| formula | space group | system | functional | carbon-13 contact hyperfine coupling [MHz] | ¹³C anisotropic hyperfine parameter b (A∥ = a + 2b) [MHz] | N↑ − N↓ in the atom's Voronoi cell [electrons] |
|---|---|---|---|---|---|---|
| C | Fd-3m | B on C's site next to N on C's site, charge -1, spin 1/2, about Cs symmetry, nucleus: C with 4 C at 1.53 to 1.55 Å, 2.36 Å from the atom with the most spin | DD-PBE0 on HSE06 geometries | 32.0 | 2.26 | 0.024 |